Simulation summary

BaSrTi2O6 (space group #160); SevenNet-l3i5 (machine-learned potential) (remark: doubtful: the cell and its end members may not have kept one structure); energy relative to the composition-weighted average of BaTiO3 and SrTiO3 in their R3m forms: 8.329 meV per atom